Simulation summary

silicon (100) surface (2×1) whose dimers each carry one hydrogen atom and one OH group, with all the groups on the same side of the row, N atom (bonded to 2 C and Al; one of 2 alike) of intact adsorbed Al(NMe2)3, coverage 0.85 per nm² by r2SCAN ΔSCF on r2SCAN+rVV10 geometries (remark: not checked against measurements; the surface is metastable, as it has a lower form; at best metastable, as a reacted form is lower) => N 1s binding energy shift relative to N bonded to 2 C and Al in gas-phase Al(NMe2)3 -1.75 eV, initial-state part of the N 1s shift (relative to N bonded to 2 C and Al in gaseous Al(NMe2)3) -0.62 eV, final-state (screening) part of the N 1s shift (relative to N bonded to 2 C and Al in gaseous Al(NMe2)3) -1.13 eV
bare Pd(111), N atom (in C6H18N3Si; bonded to 2 C and Si, and to Pd of the surface; one of 2 alike) of reacted SiH(NMe2)3 (split into C6H18N3Si (on Pd) and H (on Pd)), coverage 0.95 per nm² by r2SCAN ΔSCF on r2SCAN+rVV10 geometries (remark: not checked against measurements; other products may be lower) => ΔBE(N 1s) vs. N bonded to 2 C and Si in SiH(NMe2)3(g) (adsorbate-free surface work function added) 0.15 eV, initial-state part of the N 1s shift (relative to N bonded to 2 C and Si in gaseous SiH(NMe2)3, after adding the adsorbate-free surface's work function) 3.12 eV, final-state (screening) part of the N 1s shift (relative to N bonded to 2 C and Si in gaseous SiH(NMe2)3, after adding the adsorbate-free surface's work function) -2.97 eV
hydroxylated monoclinic HfO2(-111) surface (2.3 terminal OH/nm², 2.3 bridging OH/nm²), N atom (in C12H29N3Ta; bonded to C and Ta, and to Hf of the surface) of the adsorbed product of the step O-H* + Ta(NtBu)(NEt2)3 → O-Ta(NtBu)(NEt2)2* + HNEt2, coverage 0.76 per nm² by PBEsol ΔSCF on r2SCAN+rVV10 geometries (remark: not checked against measurements; the product may have lower forms) => core-level N 1s binding-energy shift (relative to N bonded to C and Ta in gaseous Ta(NtBu)(NEt2)3) -0.14 eV
Al0.25Ga0.75N with SiO2 films on its polar faces, N atom (bonded to 1 Si at 1.78 Å, 1 Al at 1.99 Å and 2 Ga at 2.01 to 2.02 Å; bonded to the added Si; 1.3 Å into the Al0.25Ga0.75N from the interface at the metal face (0001) of Al0.25Ga0.75N) at a Ga dangling bond (backed by three N) with Si in place of the Ga (charge +1; spin moment 1 μB; 0.8 Å into the Al0.25Ga0.75N from the interface at the metal face (0001) of Al0.25Ga0.75N) in a stack by HSE06 ΔSCF (remark: atoms' shifts narrowly missed their lab check; one small model of the interface; the mean of any spin-split line) => N 1s core-level shift relative to the same atom in the defect-free structure 1.16 eV
coherent epitaxial film of Al0.25Ga0.75N on the (0001) surface of GaN, N atom (bonded to 3 Ga at 1.87 to 2.02 Å and 1 Al at 1.91 Å; 3.2 Å from the defect's centre; 1.0 Å into the Al0.25Ga0.75N from the interface at the Ga face (0001) of GaN) at an N vacancy (charge +3; 1.0 Å into the Al0.25Ga0.75N from the interface at the Ga face (0001) of GaN) in a stack by PBEsol ΔSCF on HSE06 geometries (remark: atoms' shifts narrowly missed their lab check; one small model of the interface; the alloy is an ordered stand-in; includes this model's interface dipole) => N 1s core-level shift relative to the mean binding energy inside defect-free GaN 1.13 eV, N 1s initial-state shift with respect to the average binding energy in the interior of the GaN without the defect 1.14 eV, screening part of ΔBE(N 1s) vs. avg. BE inside defect-free GaN -0.01 eV
wurtzite AlN [P63mc], Li on Al's site next to Si on Al's site, charge -1, atom: N with 1 Si at 1.70 Å, 2 Al at 1.86 to 1.87 Å and 1 Li at 2.10 Å, 1.7 Å from the defect by r2SCAN ΔSCF (remark: such values missed their lab check) => ΔBE(N 1s) vs. defect-free bulk -0.72 eV, initial-state N 1s binding-energy shift with respect to the pristine crystal -0.75 eV, core-hole screening component of the nitrogen 1s XPS chemical shift vs. the defect-free crystal 0.03 eV
Al0.25Ga0.75N(0001)–Al2O3 interface structure, N atom (bonded to 2 Al at 1.92 to 1.99 Å and 2 Ga at 1.94 to 1.96 Å; 3.2 Å from the defect's centre; 0.8 Å into the Al0.25Ga0.75N from the interface at the N face (000-1) of Al0.25Ga0.75N) at an N dangling bond (backed by three Ga) with O in place of the N (charge 0; 1.2 Å into the Al0.25Ga0.75N from the interface at the N face (000-1) of Al0.25Ga0.75N) in a stack by PBEsol ΔSCF on HSE06 geometries (remark: atoms' shifts narrowly missed their lab check; one small model of the interface; the glass has partly ordered) => N 1s core-level shift relative to the same atom in the defect-free structure 0.09 eV, ΔEB^initial(N 1s) vs. the same atom without the defect 0.09 eV, screening part of the defect-induced N 1s core-level shift (same atom, with vs. without the defect) 0.00 eV
bare Cu(111), N atom (in H3N2; bonded to 2 H and N, and to Cu of the surface) of the adsorbed product of the step N2H4 → NHNH2* + H* (N2H4 dissociates at a bond to H), coverage 1.14 per nm² by r2SCAN ΔSCF on r2SCAN+rVV10 geometries (remark: not checked against measurements; the product may have lower forms) => N 1s binding energy shift with respect to N bound to 2 H and another N in gaseous N2H4 (adsorbate-free surface's work function added) -0.88 eV, initial-state contribution to the N 1s core-level shift relative to N bonded to 2 H and N in gas-phase N2H4 (work function of the adsorbate-free surface added) 2.58 eV, final-state contribution ΔE_final to the N 1s BE shift from N bonded to 2 H and N in gaseous N2H4 (vacuum-referenced by adding the adsorbate-free surface's work function) -3.46 eV
bare Mo(110) slab, N atom (bonded to 2 C and Ta) of intact adsorbed Ta(NtBu)(NEt2)3, coverage 0.65 per nm² by PBEsol ΔSCF on r2SCAN+rVV10 geometries (remark: not checked against measurements) => core-level N 1s binding-energy shift (relative to N bonded to 2 C and Ta in gaseous Ta(NtBu)(NEt2)3, after adding the adsorbate-free surface's work function) -0.17 eV
pristine TiN(100), N atom (bonded to 2 C and Hf, and to Ti of the surface; N-C 1.46 to 1.47 Å, N-Hf 2.29 Å, N-surface Ti 2.28 Å; one of 2 alike) of intact adsorbed HfCp(NMe2)3, coverage 0.86 per nm² by r2SCAN ΔSCF on r2SCAN+rVV10 geometries (remark: not checked against measurements; the hole is probably overscreened in this small cell) => core-level N 1s binding-energy shift (relative to N bonded to 2 C and Hf in gaseous HfCp(NMe2)3, a mean over 3 such atoms, after adding the adsorbate-free surface's work function) -1.00 eV, final-state (screening) part of the N 1s shift (relative to N bonded to 2 C and Hf in gaseous HfCp(NMe2)3, a mean over 3 such atoms, after adding the adsorbate-free surface's work function) -1.90 eV
hydroxylated α-Al2O3(0001), with 15.3 bridging OH per nm², N atom (bonded to 2 C and Al; accepting an H bond from O; one of 3 alike) of intact adsorbed Al(NMe2)3, coverage 0.73 per nm² by HSE06 ΔSCF on r2SCAN+rVV10 geometries (remark: not checked against measurements) => N 1s binding energy shift relative to N bonded to 2 C and Al in gas-phase Al(NMe2)3 -1.74 eV
nitrided SiO2 on 4H-SiC(11-20), N atom (bonded to 1 H at 1.03 Å and 3 Si at 1.88 to 1.90 Å; bonded to the added H; 0.8 Å into the 4H-SiC from the interface) at interstitial H (charge +1; at the interface) in a stack by PBEsol ΔSCF on HSE06 geometries (remark: atoms' shifts narrowly missed their lab check; one small model of the interface) => N 1s core-level shift relative to the same atom in the defect-free structure 2.67 eV, ΔEB^initial(N 1s) vs. the same atom without the defect 2.48 eV, screening part of the defect-induced N 1s core-level shift (same atom, with vs. without the defect) 0.19 eV